Formula  Space group  Case  Functional  Result  expt.
monoclinic In$_{4}$GaNSb$_{4}$  Cm, No. 8  -  MACE-MPA-0 (machine-learned potential)  shear modulus (Hill average) 18.80 GPa; Young's modulus (Hill average) 49.79 GPa; Poisson's ratio (Hill average) 0.325; longitudinal speed of sound in a polycrystal 3.537 km/s; transverse speed of sound in a polycrystal 1.803 km/s; elastic Debye temperature 194.5 K  -
monoclinic Ge$_{6}$SSe$_{3}$Te$_{2}$  Cm, No. 8  -  MACE-MPA-0 (machine-learned potential)  shear modulus (Hill average) 13.96 GPa; Young's modulus (Hill average) 36.57 GPa; Poisson's ratio (Hill average) 0.310; longitudinal speed of sound in a polycrystal 3.076 km/s; transverse speed of sound in a polycrystal 1.615 km/s; elastic Debye temperature 184.3 K  -
SbAlPAs  Pmm2  -  PET-OMAD-S (machine-learned potential)  shear modulus (Hill average) 30.36 GPa; Young's modulus (Hill average) 76.33 GPa; Poisson's ratio (Hill average) 0.257; longitudinal speed of sound in a polycrystal 4.335 km/s; transverse speed of sound in a polycrystal 2.478 km/s; elastic Debye temperature 295.4 K  -
cubic nickel diarsenide  Pa$\bar{3}$, No. 205  in the PtAs$_{2}$ lattice  SevenNet-0 (machine-learned potential)  shear modulus (Hill average) 23.31 GPa; Young's modulus (Hill average) 62.28 GPa; elastic constant C11 89.43 GPa; elastic constant C12 50.11 GPa; elastic constant C44 26.12 GPa; Poisson's ratio (Hill average) 0.336  -
rhombohedral cadmium germanium nitride  R3m, No. 160  -  MACE-MPA-0 (machine-learned potential)  shear modulus (Hill average) 38.58 GPa; Young's modulus (Hill average) 104.2 GPa; elastic constant C11 152.2 GPa; elastic constant C12 65.30 GPa; elastic constant C13 97.31 GPa; elastic constant C33 287.4 GPa  -
trigonal ordered W$_{0.5}$Mo$_{0.5}$Al$_{5}$  P312, No. 149  -  PET-OMat-S (machine-learned potential)  shear modulus (Hill average) 100.8 GPa; Young's modulus (Hill average) 244.7 GPa; elastic constant C11 258.4 GPa; elastic constant C12 73.86 GPa; elastic constant C13 81.54 GPa; elastic constant C33 296.4 GPa  -
KPbCl3  Pm-3m  -  PET-OMAD-S (machine-learned potential)  shear modulus (Hill average) 8.69 GPa; Young's modulus (Hill average) 23.35 GPa; elastic constant C11 60.28 GPa; elastic constant C12 7.15 GPa; elastic constant C44 3.15 GPa; Poisson's ratio (Hill average) 0.343  -
tetragonal lanthanum manganese cobalt silicide La$_{2}$MnCoSi$_{2}$  P$\bar{4}$m2, No. 115  -  MACE-MPA-0 (machine-learned potential)  shear modulus (Hill average) 27.41 GPa; Young's modulus (Hill average) 67.40 GPa; elastic constant C11 114.7 GPa; elastic constant C12 26.56 GPa; elastic constant C13 26.07 GPa; elastic constant C33 38.42 GPa  -
tetrataenite (NiFe)  -  -  EAM (force field)  shear modulus (Hill average) 52.87 GPa; Young's modulus (Hill average) 140.7 GPa; elastic constant C11 258.3 GPa; elastic constant C12 34.23 GPa; elastic constant C13 123.0 GPa; elastic constant C33 171.3 GPa  -
tetragonal HgGeSeTe  P4/mmm, No. 123  -  PET-OMat-S (machine-learned potential)  shear modulus (Hill average) 22.65 GPa; Young's modulus (Hill average) 59.54 GPa; elastic constant C11 92.24 GPa; elastic constant C12 49.89 GPa; elastic constant C13 29.55 GPa; elastic constant C33 82.75 GPa  -
tetragonal ordered FeGa$_{0.5}$Al$_{0.5}$  P4/mmm, No. 123  -  MACE-MPA-0 (machine-learned potential)  shear modulus (Hill average) 61.62 GPa; Young's modulus (Hill average) 158.9 GPa; Poisson's ratio (Hill average) 0.290; longitudinal speed of sound in a polycrystal 5.391 km/s; transverse speed of sound in a polycrystal 2.934 km/s; elastic Debye temperature 424.6 K  -
trigonal cadmium mercury selenide Cd$_{2}$HgSe$_{3}$  P3m1, No. 156  -  PET-OMat-S+D3(BJ) (machine-learned potential)  shear modulus (Hill average) 13.58 GPa; Young's modulus (Hill average) 37.28 GPa; elastic constant C11 72.00 GPa; elastic constant C12 39.18 GPa; elastic constant C13 34.97 GPa; elastic constant C33 75.85 GPa  -
tetragonal sodium lanthanum titanate  P4/mmm, No. 123  -  PBE  shear modulus (Hill average) 92.39 GPa; Young's modulus (Hill average) 236.2 GPa; elastic constant C11 317.1 GPa; elastic constant C12 87.46 GPa; elastic constant C13 119.8 GPa  -
tetragonal indium zinc arsenide InZn$_{4}$As$_{3}$  P4/mmm, No. 123  -  PET-OMAD-S (machine-learned potential)  shear modulus (Hill average) 14.30 GPa; Young's modulus (Hill average) 39.00 GPa; elastic constant C11 100.1 GPa; elastic constant C12 20.33 GPa; elastic constant C13 29.57 GPa; elastic constant C33 73.01 GPa  -
zinc-blende GaP  F-43m  -  GFN1-xTB (tight binding)  shear modulus (Hill average) 38.93 GPa; Young's modulus (Hill average) 98.23 GPa; elastic constant C11 105.2 GPa; elastic constant C12 50.46 GPa; elastic constant C44 49.27 GPa; Poisson's ratio (Hill average) 0.262  shear modulus = 56 GPa (polycrystal, 298 K), Young's modulus = 139 GPa (polycrystal, 298 K), C11 = 142 GPa (293 K), C12 = 62.03 GPa, C44 = 70.33 GPa (single crystal, 300 K), Poisson's ratio = 0.31 (single crystal)
HfNbO6Sr2  P4/mmm  -  SevenNet-l3i5 (machine-learned potential)  shear modulus (Hill average) 69.37 GPa; Young's modulus (Hill average) 181.6 GPa; elastic constant C11 242.6 GPa; elastic constant C12 143.7 GPa; elastic constant C13 83.76 GPa; elastic constant C33 319.7 GPa  -
orthorhombic PtRuGeSi  Pmc2$_{1}$, No. 26  -  SevenNet-0 (machine-learned potential)  shear modulus (Hill average) 26.50 GPa; Young's modulus (Hill average) 73.14 GPa  -
monoclinic Ti-W-Al compound TiWAl$_{6}$  C2/m, No. 12  -  PET-OMat-S (machine-learned potential)  shear modulus (Hill average) 89.50 GPa; Young's modulus (Hill average) 216.2 GPa; Poisson's ratio (Hill average) 0.208; longitudinal speed of sound in a polycrystal 6.766 km/s; transverse speed of sound in a polycrystal 4.108 km/s; elastic Debye temperature 543.1 K  -
cubic Fe-Ir compound FeIr$_{3}$  Pm$\bar{3}$m, No. 221  -  SevenNet-l3i5 (machine-learned potential)  shear modulus (Hill average) 140.0 GPa; Young's modulus (Hill average) 361.0 GPa; elastic constant C11 406.7 GPa; elastic constant C12 225.9 GPa; elastic constant C44 187.6 GPa; Poisson's ratio (Hill average) 0.290  -
NaCdSb  P4/nmm  -  PET-OMAD-S (machine-learned potential)  shear modulus (Hill average) 12.24 GPa; Young's modulus (Hill average) 32.17 GPa; elastic constant C11 61.33 GPa; elastic constant C12 13.33 GPa; elastic constant C13 16.52 GPa; elastic constant C33 46.11 GPa  -
cubic ordered Sn$_{0.625}$Si$_{0.375}$  P$\bar{4}$3m, No. 215  -  PET-OMat-S (machine-learned potential)  shear modulus (Hill average) 30.53 GPa; Young's modulus (Hill average) 75.03 GPa; elastic constant C11 75.50 GPa; elastic constant C12 31.41 GPa; elastic constant C44 37.97 GPa; Poisson's ratio (Hill average) 0.229  -
MgAc4HgGe2  R-3m  -  PET-OMat-S (machine-learned potential)  shear modulus (Hill average) 13.26 GPa; Young's modulus (Hill average) 36.02 GPa; elastic constant C11 61.97 GPa; elastic constant C12 34.75 GPa; elastic constant C13 29.91 GPa; elastic constant C33 66.56 GPa  -
monoclinic ordered Cd$_{0.75}$Zn$_{0.25}$Se  Pc, No. 7  -  PET-OMAD-S+D3(BJ) (machine-learned potential)  shear modulus (Hill average) 16.09 GPa; Young's modulus (Hill average) 44.19 GPa; highest zone-centre vibration of the computed cell 220.9 cm⁻¹; energy relative to the P21 order 2.615 meV/atom; Poisson's ratio (Hill average) 0.373; longitudinal speed of sound in a polycrystal 3.704 km/s  -
monoclinic tin silicide SnSi$_{2}$  Cm, No. 8  -  PBEsol  shear modulus (Hill average) 43.05 GPa; Young's modulus (Hill average) 107.1 GPa  -